DFT results

LAK on r2SCAN geometries run on InGaZnO4 in the amorphous phase, O atom (bonded to 3 In, 1 Ga and 1 Zn; to 3 In and 1 Ga without the defect; 2.79 Å from the defect) at an O vacancy (charge 0; the missing O was bonded to 1 In and 3 Zn; nearest metals Zn at 1.6 Å, In at 1.7 Å, Zn at 1.8 Å, Zn at 2.8 Å and Zn at 3.3 Å) (remark: such values missed their lab check; a learned potential made the glass; includes a lasting rearrangement of the glass) finished: nuclear quadrupole coupling constant C_Q of ¹⁷O = -2.83 MHz